Simulation summary

compound	symmetry	case	functional	remark	result
gaseous Si(OH)(OtBu)	-	name: (tert-butoxo)(hydroxo)silicon	PBE0-D3(BJ)//ωB97X-D3(BJ)	not checked against measurements	vertical ionization energy 8.90 eV; adiabatic IE 8.24 eV
surface-hydroxylated (0001) α-Al2O3 (areal density of bridging OH = 15.3 nm⁻²)	-	Cl atom (bonded to Ge; accepting 2 H bonds from O; one of 2 alike) of intact adsorbed GeCl2, surface coverage 0.73 nm⁻²	r2SCAN+rVV10	-	Cl–Ge bond length 2.32 Å; closest H···acceptor contact distance in hydrogen bonds received from O–H groups 2.23 Å; height along the surface normal, measured from the adsorbate-free slab's topmost heavy atom 2.8 Å
ZrIr	No. 63	(011) surface orientation, in-plane transport direction orthogonal to [100], no grain boundaries, purely diffuse surface scattering	r2SCAN + a Boltzmann size-effect model	not checked against measurements; its bulk resistivity comes from a calculation that missed its lab check	ρ_film (5 nm, 295 K) 92.9 uOhm cm; ρ_film (10 nm, 295 K) 68.6 uOhm cm; ρ_film (20 nm, 295 K) 54.9 uOhm cm
cubic Y2O3	Ia-3	Se on O's site, with the pure elements as reservoirs	HSE	an unsure finite-size correction; not checked against measurements	defect formation energy at the valence band maximum (q = +6) -2.68 eV
hexagonal La2O3	-	H_i, charge +1, atom: O with 1 H at 0.98 Å and 6 La at 2.72 to 3.00 Å, 1.0 Å from the defect	PBEsol ΔSCF on r2SCAN geometries	such values missed their lab check	O 1s core-level shift relative to the same site in the perfect crystal 2.67 eV; ΔEB(O 1s) relative to the perfect-crystal O site average 2.41 eV
amorphous oxide of In and Zn in the atomic ratio 5:1	-	O atom (bonded to 2 In and 2 Zn; 3.70 Å from the defect) at interstitial H (charge +1; as a hydroxyl; nearest metals In at 2.4 Å, Zn at 2.5 Å, In at 2.6 Å, Zn at 2.9 Å and In at 3.2 Å)	r²SCAN	such values missed their lab check; a learned potential made the glass	C_Q(¹⁷O) 3.18 MHz; quadrupolar asymmetry 0.63
beta-Si3N4	No. 176	Ti_Si, charge -2, spin 1, about Cs symmetry, nucleus: Si with 4 N at 1.64 to 1.77 Å, 2.97 Å from the atom with the most spin, mean of 2 alike	PBEsol on HSE06 geometries	-	spin density integrated over the atom's Voronoi cell 0.054 electrons
interstitial H in amorphous In-Ga-Zn oxide (In:Ga:Zn = 1:4:1)	-	174-atom sample no. 3, Fermi level at the conduction band minimum, against ½H2	HISS	a learned potential made the glass; the activation energy is too high, to judge by measurements	sum of the lowest formation energy and the long-range migration barrier, charge +1 1.36 eV
SiCl4 adsorbed on the bare (0001) facet of Ru	-	intact molecule, surface coverage 0.99 nm^-2	r2SCAN+rVV10	at best metastable, as a reacted form is lower in r2SCAN+rVV10	deformation energy of the substrate 0.09 eV; energy cost of distorting the adsorbate from its free geometry to its adsorbed geometry 0.01 eV; interaction energy between the distorted adsorbate and distorted surface -0.91 eV; nonlocal dispersion contribution to the adsorption energy -0.60 eV; change in zero-point energy upon adsorption 0.01 eV; largest harmonic wavenumber of the adsorbed species 609 1/cm
Ni2Al3	No. 164	Ti_Al, Al site, Wyckoff position 2d	GGA-PBEsol	not checked against measurements	formation energy above that of the most favorable Ti site, at the Ni-rich extreme where the formation energy of a native defect falls to zero 0.37 eV; formation energy above that of the most favorable Ti site, at the Al-rich extreme where the formation energy of a native defect falls to zero 0.98 eV; relative formation energy of Ti (most stable site = 0) at chemical potentials midway between the two limits 0.67 eV
Si(100)-(2×1), with one H on each dimer atom	-	etch step (*Si)2(*SiH)SiCl + HCl(g) → (*Si)(*SiH)SiCl2 + *SiH (HCl breaking the Si-Si back bond), 1.18 nm² cell	r2SCAN+rVV10	other bonds change too	zero-point energy contribution to the activation energy from the adsorbed state -0.04 eV; ZPE correction to ETS (referenced to separated reactants) 0.00 eV; ZPE correction to the reaction energy (separated reactants → product) 0.06 eV
5-atom Rh nucleus on a substrate-free MoS2 monolayer with one S vacancy for every 16 top S sites	-	lowest-lying isomer found, unreacted with the support	rev-vdW-DF2	the same calculation in r2SCAN+rVV10 missed its lab check; each separated part has a vacancy of its own	energy gain per atom on clustering of isolated adatoms (positive if clustering is favorable) -0.56 eV; dissociation energy into adsorbed 3-atom and 2-atom clusters -0.73 eV